First-principles data

With r2SCAN+rVV10, we obtain for the reaction Si-O + HBr → Si-Br + H-O of one molecule with one Si-O bond in amorphous SiOCN containing 11 atomic percent hydrogen (modeled as Si40O40N18C10H14) (lowest value found among bonds of this type) (remark: this method missed its lab check on reaction energies; the glass is a bond-switching model) a ΔEr with respect to the isolated gas molecule and the empty glass host (exothermic if < 0) of -0.36 eV. Calculations on the reaction O-H* + O-SnMe3* → (O)2SnMe2* + CH4 (later ligand exchange; following O-H* + SnMe4 → O-SnMe3* + CH4; the grafted Sn is bonded to one O of the surface) on hydroxylated rutile SnO2(110) with 4.7 terminal OH and 4.7 bridging OH per nm² (1.29 nm² surface cell) with HSE06-D3(BJ)//r2SCAN+rVV10 (remark: not checked against measurements; sensitive to the slab's thickness) yield an energy of reaction to the separated products of -0.08 eV, a pre-desorption reaction energy (to adsorbed products) of -0.25 eV and a desorption energy of the gaseous product of 0.17 eV. Calculations on the reaction TiCl3* → TiCl2* + Cl* (further dissociation; following TiCl4 → TiCl3* + Cl*; the grafted Ti is bonded to two O of the surface) on adsorbate-free monoclinic ZrO2(-111) (1.33 nm² surface cell) with r2SCAN+rVV10 (remark: not checked against measurements) yield a reaction energy (ΔE_rxn) of -0.11 eV. With RPBE//rev-vdW-DF2, we obtain for the reaction CH2NC* → CH2* + CN* on Si/Ti-terminated C54-TiSi2(131) (axes a < b < c) (remark: not checked against measurements) a ΔrE for separately adsorbed species of -0.48 eV. With RPBE//rev-vdW-DF2, we obtain for cyclo[C(CH3)CH(O)CHCHCH]* + * → cyclo[C(CH3)CH(O)CHCCH]* + H* over Ir(100) (remark: not checked against measurements) a ΔrE for separately adsorbed species of 0.35 eV. With RPBE//r2SCAN+rVV10, we obtain for the etch step F2(g) → F (on 1 C) + F (on 1 Si) (F2 breaking its F-F bond) on bare 4H-SiC (11-20) slab (1.07 nm² surface cell) (remark: not checked against measurements) an E(product) − E(separated reactants) of -6.08 eV. With RPBE//rev-vdW-DF2, we obtain for the reaction Al(CH3)2(Cp)* → Al(CH3)2* + (Cp)* on Al-terminated Ni2Al3(10-11) (remark: this method puts whole depositions too far uphill; an adsorbate's ring lies on the surface, and has nearly left its metal) a ΔrE for separately adsorbed species of -0.71 eV. Calculations on the etch step (*Ge)2(*GeH)GeCl + Cl(g) → (*Ge)2GeCl2 + *GeH• (Cl• breaking the Ge-Ge dimer bond) on dimer-reconstructed Ge(100)-(2×1) surface with each dimer atom capped by one H (1.28 nm² surface cell) with r2SCAN+rVV10 (remark: not checked against measurements; without the halogen atom's spin-orbit coupling) yield an E(product) − E(separated reactants) of -1.88 eV. With rev-vdW-DF2//r2SCAN+rVV10, we obtain for the ligand transfer F* + SiHCl(CH3)2 → Cl* + SiHF(CH3)2, which hands Cl to a top Al atom (originally bonded to 5 F) on α-AlF3(11-20) (1.39 nm² surface cell) (remark: not checked against measurements; the ligand ends on another atom) an overall reaction energy, separated reactants to separated products of -0.08 eV and a product desorption energy of 0.47 eV. Calculations on the etch step (*Si)2(*SiH)SiH + Br(g) → (*Si)2(*SiH)Si• + HBr(g) (Br• taking H) on hydrogen-passivated Si(100)-2×1 surface with one hydrogen atom on each dimer atom (1.18 nm² surface cell) with HSE06-D3(BJ)//r2SCAN+rVV10 with a ωB97M-V cluster correction (remark: not checked against measurements; without the halogen atom's spin-orbit coupling) yield an overall reaction energy (isolated reactants to isolated products) of -0.27 eV. Calculations on the reaction Hf(cyclo[CCHCHCHCH])Cp(NH)* → Hf(cyclo[CCHCHCHCH])(NH)* + (Cp)* on Hf/N-terminated HfN(100) with r2SCAN+rVV10//rev-vdW-DF2 (remark: this method puts whole depositions too far uphill) yield a ΔrE for separately adsorbed species of 0.52 eV. Calculations on the cleavage of CHCC* into CCC* and H* on Al/Cu-terminated η2-CuAl(001) (setting with b shortest and a longest) with r2SCAN+rVV10//rev-vdW-DF2 (remark: not checked against measurements) yield a ΔrE for separately adsorbed species of 1.53 eV.